tetragonal NbW$_7$ (P4/mmm, #123), P = 8 GPa | r²SCAN+SOC | volume 15.7 Å³ per atom
tetragonal HfTiV$_2$Ge$_2$ (I4mm, #107) | GGA-PBEsol | volume 15.4 Å³ per atom
TaNb2Ni2Al7 (Cm), -1.5% uniaxial strain along [010] | optB86b-vdW | theoretical band gap 0.00 eV
monoclinic Fe$_2$Te (C2/m, #12) | PET-OMat-S (machine-learned potential) | lowest optical phonon at the zone centre (negative if imaginary) 35.81 cm⁻¹
Pb3GeO (Pm-3m) | MACE-MPA-0 (machine-learned potential) | lowest optical phonon at the zone centre (negative if imaginary) -56.20 cm⁻¹
trigonal Ti$_3$S$_4$SeTe (P3m1, #156), P = 2 GPa | TASK | density of states within about 0.2 eV of the Fermi level 0.275 states/eV per atom
fcc Ir (Fm-3m), -1.5% biaxial strain in the (110) plane | r²SCAN | density of states within about 0.2 eV of the Fermi level 0.867 states/eV per atom | mean Fermi velocity 8.198 10⁵ m/s | energy relative to the unstrained cell 16.75 meV/atom | mean in-plane stress, positive in tension -12.86 GPa
orthorhombic InGa$_2$Sc$_3$N$_6$ (Amm2, #38) | r²SCAN | density 5.083 g/cm³ | mean distance to the nearest neighbour 2.052 Å | lattice constant a 4.567 Å | lattice constant b 3.593 Å | lattice constant c 18.84 Å | mean distance from the Sc site to its first shell of neighbours 2.121 Å
tetragonal ordered Hf$_{0.75}$Zr$_{0.25}$O$_2$ (P$\bar{4}$m2, #115) | GGA-PBEsol | mean electron effective mass 0.93 electron masses
tetragonal Ru$_4$Au$_5$ (I4/mmm, #139) | r²SCAN | density 16.23 g/cm³ | mean distance to the nearest neighbour 2.645 Å | lattice constant a 8.566 Å | lattice constant c 3.875 Å | mean distance from the Au site to its 12 nearest neighbours 2.859 Å
tetragonal LiNi$_2$As$_2$ (I4/mmm, #139) | PBEsol+DMFT | largest lasting moment of a d shell in the paramagnet 0.077 μB | largest instantaneous moment of a d shell 0.995 μB | mass enhancement of the quasiparticles 1.290
α′-CoFe, +1.6% [001] uniaxial strain | HSE | theoretical band gap 0.00 eV [observed: unstrained CoFe (phase not stated): band gap 0 eV (metallic, no gap)]
rhombohedral Mg$_2$ZrTiO$_6$ (R3, #146), +3% (11$\bar{2}$0) biaxial strain | SevenNet-0 (machine-learned potential) | volume 11.6 Å³ per atom
rhombohedral CdGa$_4$P$_4$Se (R3m, #160) | r²SCAN | hole mass (harmonic mean over directions) 0.260 m_e
tetragonal LaAsO$_4$ (I4$_1$/amd, #141), -3% (001) biaxial strain | GGA-PBEsol (remark: doubtful: two programs disagree under PBEsol) | energy relative to the unstrained cell 17.17 meV/atom
SrPb2Te3 (Immm) | r²SCAN | elastic Debye temperature 182.7 K
monoclinic PtPd$_2$Ni$_6$ (C2/m, #12) | EAM (force field) | volume 12.1 Å³ per atom
monoclinic Ru$_3$Cu$_2$Co$_2$ (C2/m, #12) | MACE-MPA-0 (machine-learned potential) (remark: without LO-TO splitting) | highest zone-center phonon frequency 215 cm⁻¹
Si2Ge3C (P3m1) | GGA-PBEsol | bulk modulus 89 GPa
triclinic MnWCr$_{10}$ (P$\bar{1}$, #2) | GGA-PBEsol | volume 11.5 Å³ per atom
tetragonal Ta$_2$Ir (I4/mmm, #139), +1% [001] uniaxial strain | HSE | density of states within about 0.2 eV of the Fermi level 0.759 states/eV per atom | mean Fermi velocity 4.715 10⁵ m/s
C8H26Al2N4 (P-1), at 4.5 GPa | r²SCAN+D3(BJ) | volume 6.6 Å³ per atom
orthorhombic B$_5$N$_4$As (Imm2, #44) | r²SCAN | density of states within about 0.2 eV of the Fermi level 0.017 states/eV per atom
NiGe2SeTe2 (I4/mmm) | GGA-PBEsol (remark: not the ground state; doubtful; without LO-TO splitting) | highest zone-center phonon frequency 238 cm⁻¹